Compound, Case, Theory, Remark, E_vac − E_CBM [eV]
GeSb2Se4, ultrathin sheet, PBEsol, doubtful, 4.77
SnPt2S2Te3Se, sheet, PBEsol, doubtful, 4.17
HgZnCl4, sheet, r²SCAN+rVV10, -, 4.94
ordered GaTe0.5Se0.5, "ultrathin sheet, +4.5% uniaxial strain along a shortest lattice vector, other dimensions held", PBEsol, doubtful, 4.73
GaTeCl, ultrathin sheet, PBEsol, -, 4.24
NbOBrI, ultrathin sheet, PBE0@PBE, -, 3.92
CrPCl, "ultrathin sheet, +3% uniaxial strain in its plane, at right angles to a shortest lattice vector", r²SCAN, doubtful, 5.41
ordered Cd0.75Zn0.25Br2, "ultrathin sheet, on the lattice of Cd3ZnCl8", LDA, -, 3.56
ordered InSe0.5S0.5, ultrathin sheet, r²SCAN, doubtful, 4.42
As2Se3 (arsenic triselenide), "ultrathin sheet, +0.8% biaxial strain in its plane", PBEsol, -, 3.81
Sb2Te3 (antimony telluride), ultrathin sheet, PBEsol, -, 4.28
InAsSTe2, "ultrathin sheet, on the lattice of InSbSTe2", PBE, doubtful, 5.76
BiSbSe3, ultrathin sheet, HSE06@PBE, doubtful, 4.78
BiSbBr6, ultrathin sheet, PBEsol, -, 4.20
InSe (indium monoselenide), ultrathin sheet, PBE0@PBE, -, 3.74
ordered SnSe0.5S0.5, "ultrathin sheet, on the lattice of Ge2SeS", rev-vdW-DF2, -, 3.39
ordered ScSbSe0.5STe1.5, ultrathin sheet, LDA, -, 4.95
ordered Mg0.5Zn0.5Cl2, ultrathin sheet, HSE06, -, 3.05
ordered GeSe0.5Te0.5, "ultrathin sheet, -2% uniaxial strain in its plane, at right angles to a shortest lattice vector", r²SCAN+rVV10, -, 3.68
ordered AlTe0.5Se0.5, "ultrathin sheet, +1% biaxial strain in its plane", PBE0@PBE, doubtful, 3.14
WMo2S6, "ultrathin sheet, +1.2% biaxial strain in its plane", TPSS, -, 4.49
WSeTe, "ultrathin sheet, +2% biaxial strain in its plane", PBE, doubtful, 4.20
ScInS3, "ultrathin sheet, on the lattice of ScInSe3", HSE06, doubtful, 4.33
GeTaVS6, sheet, PBEsol, -, 5.34
SnGeSb4Te8, "sheet, +4% biaxial strain in its plane", PBE, -, 4.69
ordered PbS0.5Se0.5, ultrathin sheet, PBEsol, doubtful, 3.16
InGaS2, sheet, r²SCAN, doubtful, 4.41
MoSe2 (molybdenum diselenide), ultrathin sheet, PBE, -, 3.85
Ga3TeS2, ultrathin sheet, PBE, -, 4.00
CdI2, sheet, vdW-DF-C09, -, 3.09
BiInSb2Te6, ultrathin sheet, PBE+D3, doubtful, 4.55
CdSn3O4, "ultrathin sheet, +2% uniaxial strain in its plane, at right angles to a shortest lattice vector", HSE06@PBE, doubtful, 2.46